In the lab, YVO4 (I41/amd) shows a band gap of 3.8 eV. HSE06 gives scheelite-type yttrium orthovanadate (space group I41/a, No. 88) a theoretical band gap of 4.40 eV.

WC predicts that sodium aluminum sulfide (NaAlS2) (space group P-3m1, No. 164) (remark: without LO-TO splitting) has a highest zone-center phonon frequency of 455 cm⁻¹.

HSE06 predicts that vanadium tungsten nitride (VW2N3) (space group R32, No. 155) has an elastic constant C33 of 859.2 GPa, an elastic constant C44 of 199.3 GPa, a Poisson's ratio (Hill average) of 0.260, a longitudinal speed of sound in a polycrystal of 7.341 km/s, a transverse speed of sound in a polycrystal of 4.180 km/s and an elastic Debye temperature of 653.5 K.

r2SCAN+rVV10 predicts that Hf3Bi2 intermetallic (space group R-3m, No. 166) has a volume of 24.7 Å³ per atom.

PET-OMat-S (machine-learned potential) predicts that Pd2Au2Zn intermetallic (space group I4/mmm, No. 139) has a volume of 16.0 Å³ per atom.

GFN1-xTB (tight binding) gives Al1 As1 In3 N1 P2 (space group Pm, No. 6) a highest zone-centre vibration of the computed cell of 390.8 cm⁻¹ and an energy of mixing from Al4NP2As and In4NP2As in the Pm structure of -124.7 meV/atom.

GFN1-xTB (tight binding) gives In5NP4 (space group I-4) a lowest optical phonon at the zone centre (negative if imaginary) of 64.81 cm⁻¹.

r²SCAN predicts that iridium ruthenium silicide (IrRuSi2) (space group Pmn21, No. 31) has a density of 10.68 g/cm³, a mean distance to the nearest neighbour of 2.428 Å, a lattice constant a of 2.979 Å, a lattice constant b of 5.705 Å, a lattice constant c of 6.392 Å and a mean distance from the Ru site to its 10 nearest neighbours of 2.651 Å.

PBEsol gives Bi2 Ge1 In4 S1 (space group I-42m, No. 121) (at the lattice parameters of In4GeSb2S) (remark: without LO-TO splitting) a highest zone-center phonon frequency of 221 cm⁻¹.

r²SCAN gives francium thallium niobium sulfide (FrTl2NbS4) (space group I-42m, No. 121) (uniaxial [110] strain of +1.6%, laterally clamped) a lowest optical phonon at the zone centre (negative if imaginary) of 22.38 cm⁻¹, a mean electronic relative permittivity of 4.967 and a long-wavelength refractive index (mean over directions) of 2.229.

HSE06 predicts that LaYPt2 intermetallic (space group Amm2, No. 38) ((001) plane strained biaxially by +1.6%, remaining dimensions unchanged) has a lowest optical phonon at the zone centre (negative if imaginary) of 62.08 cm⁻¹.

LDA gives As1 Ga1 In3 P3 (space group Cm, No. 8) ((001) in-plane biaxial strain of -2.4%) an energy relative to the unstrained cell of 10.61 meV/atom and a mean in-plane stress, positive in tension of -3.012 GPa.